| formula | space group | system | theory | remark | result |
|---|---|---|---|---|---|
| chlorinated monoclinic HfO2(-111) with 2.3 terminal and 6.9 bridging Cl per nm² | - | one impact of a neutral 15 eV Ar atom, incident along the normal, aimed at a point 0.1 Å from the highest atom, which is Cl, on a line that passes 0.07 Å from Cl 2.1 Å above the top and 0.70 Å from Hf 0.2 Å below the top, slab at 0 K, depths below the host's highest atom, negative above it | r2SCAN molecular dynamics | the total energy wasn't well conserved; one trajectory, not a mean | lattice kinetic energy of the slab at time 1.3 fs 0.00 eV; lattice kinetic energy of the slab at time 8.9 fs 0.00 eV; lattice kinetic energy of the slab at time 16.6 fs 0.03 eV; lattice kinetic energy of the slab at time 26.1 fs 1.68 eV; lattice kinetic energy of the slab at time 29.8 fs 4.05 eV; lattice kinetic energy of the slab at time 64.9 fs 9.69 eV |
| fluorinated α-Al2O3(0001), with 15.3 bridging F per nm² | - | recoil ejection of F from the surface, kick 25° from the outward normal at a random open azimuth to the F atom, which has 2 F-Al bonds to the surface and is outermost, 1.37 nm² cell at 0 K, one trajectory after a recoil of 9.549 eV | r2SCAN molecular dynamics | - | F restoring force (t = 67.68 fs) 0.28 eV/Å |
| amorphous oxide with a metal composition of In:Ga:Zn = 3:1:1 | - | O atom (bonded to 4 In; 2.99 Å from the defect) at an O vacancy (charge +2; the missing O was bonded to 3 In; nearest metals In at 2.4 Å, In at 2.5 Å, In at 3.0 Å, Zn at 3.1 Å and In at 3.2 Å) | LAK on r2SCAN geometries | such values missed their lab check; a learned potential made the glass | ¹⁷O quadrupolar coupling constant C_Q -3.08 MHz |
| InP (110) surface, no adsorbates | - | etch step SOCl2(g) → 2 Cl (each on 1 In) + SO (on 1 In and 1 P) (SOCl2 breaking its S-Cl bond), A = 1.47 nm² per surface cell | r2SCAN+rVV10 | - | r(Cl-S) at the TS, bond broken 2.26 Å; lower bound on the imaginary-mode wavenumber of the transition state 85 cm-1 |
| monoclinic ZrO2 | P21/c | C on O's site next to Ti on Zr's site, charge +1, spin 1/2, on the O site with 3 Zr at a mean 2.09 Å, about C1 symmetry, nucleus: Zr with 6 O at 2.04 to 2.28 Å and 1 C at 2.39 Å, 2.39 Å from the atom with the most spin | PBEsol on HSE06 geometries | this charge is never the stable one | ∫(ρ↑ − ρ↓) dV over the atom's Voronoi cell 0.014 electrons |
| amorphous In-Ga-Zn oxide (In:Ga:Zn = 5:1:6) | - | O atom (bonded to 1 In and 3 Zn; to 1 In and 2 Zn without the defect; 2.71 Å from the defect) at interstitial H (charge -1; as a hydroxyl; nearest metals Zn at 2.3 Å, Zn at 2.4 Å, Zn at 2.5 Å, In at 2.5 Å and Zn at 2.8 Å) | LAK on r2SCAN geometries | such values missed their lab check; a learned potential made the glass; it may ionize in a larger cell; metals trap two of the electrons, and in HSE06 such forms are almost never as stable as charge +1 | ¹⁷O quadrupolar coupling constant C_Q -2.43 MHz |
| pseudomorphic Ge on Si(001) | - | Ge atom (bonded to 2 Si at 2.41 to 2.57 Å and 2 Ge at 2.44 Å; 4.2 Å from the defect's centre; 0.6 Å into the Ge from the interface) at interstitial H (charge -1; 1.9 Å into the Si from the interface) in a stack | PBEsol ΔSCF on HSE06 geometries | atoms' shifts narrowly missed their lab check; one small model of the interface | binding-energy shift of the Ge 2p photoemission line from its mean position in the defect-free Ge interior -0.55 eV; initial-state component of the Ge 2p binding-energy shift, referenced to the average peak position inside the pristine germanium -0.53 eV; Ge 2p final-state shift, referenced to the mean peak position in the interior of the pristine Ge -0.02 eV |
| reaction chd* → cyclo[CH2CHCHCHCHCH]* + H* on Ir(111) precovered with 2.9 PF3 per nm² | - | 1.03 nm² cell, chd: 1,3-cyclohexadiene | r2SCAN+rVV10//rev-vdW-DF2 | the same calculation in rev-vdW-DF2 missed its lab check on clean surfaces' barriers; any barrier to entering the layer is left out | transition-state energy referenced to the vapor-phase reactant -2.18 eV |
| HN(CH3)2 adsorbed on the ZrAl3(110) surface, D0₂₃ structure, Al-terminated | - | - | r2SCAN+rVV10//rev-vdW-DF2 | the same calculation in rev-vdW-DF2 missed its lab check on binding energies | harmonic Gibbs free energy of adsorption at 10 Pa and 200 °C -0.07 eV; harmonic Gibbs free energy of adsorption at 10 Pa and 300 °C 0.18 eV; harmonic Gibbs free energy of adsorption at 10 Pa and 400 °C 0.42 eV |
| gas-phase ligand-exchange reaction AlH(CH3)Cl + AlH3 → AlH2Cl + AlH2(CH3) | - | - | PBE0-D3(BJ)//ωB97X-D3(BJ) | not checked against measurements | ΔH of reaction at 298 K 5.3 kJ mol⁻¹ |
| Ga dangling bond (backed by two As and one O) with Si in place of the Ga near the interface of Al2O3 on Ga-terminated GaAs(001) | - | 0.7 Å into the GaAs from interface 1, its upper cation-terminated (001) face against Al2O3 | HSE | one site in one model | M_tot (spin) for charge state 0 0.00 Bohr magnetons; minimum bond length at the Si atom (Si–O bond), charge state 0 1.765 Å; net atomic charge on the Si atom from IAO population analysis, charge state 0 0.42 e |
| reaction Cu(P(CH3)3)(Cp)* → Cu(P(CH3)3)* + (Cp)* on Cu(111) | - | - | harmonic transition-state theory on RPBE//rev-vdW-DF2 | no saddle, as the path falls straight to the products | log10 of the reverse rate constant in s⁻¹ at 300 °C, per site at unit coverages 8.4; log10 of the fraction of gas-phase collisions with the surface that lead to reaction at 300 °C -7.2 |
| gas-phase dissociative electron attachment e⁻ + Te(NH2)(OtBu) → Te(NH2)⁻ + OtBu | - | - | r2SCAN-D4//ωB97X-D3(BJ) | not checked against measurements | thermodynamic threshold energy at 0 K 0.70 eV |
| amorphous oxide with a metal composition of In:Ga:Zn = 3:2:1 | - | H atom (neighbours Ga at 1.59 Å (which has 3 O), In at 2.26 Å (6 O); nearest O at 2.35 and 2.47 Å) at interstitial H (charge -1; as H on metal; nearest metals Ga at 1.6 Å, In at 2.3 Å, Zn at 2.7 Å, In at 2.8 Å and In at 3.3 Å) | HSE06 on r2SCAN geometries | such values missed their lab check, which had only other elements; a learned potential made the glass; usually not the lowest form at this charge | electric quadrupole coupling constant C_Q of the ²H nucleus 0.064 MHz; η (EFG) 0.24 |
| rutile titania | P42/mnm, #136 | Au_Ti defect, M_tot = 1 μ_B at q = -2, M_tot = 0 μ_B at q = -3, metastable state at q = -2 | r²SCAN | depends on the cell's size; a lower state was found; this method missed its lab check | E(-3/-2) - E_VBM 1.69 eV; E_CBM - E(-3/-2) 0.52 eV |
| aluminum arsenide | - | O_As–H_i pair, charge +2, Cs symmetry, local vibrational mode: the highest of 7, mainly a stretch of O-H | PBEsol at r2SCAN's lattice | - | harmonic wavenumber for a supercell of 64 lattice sites with single-k-point sampling 3320 cm-1 |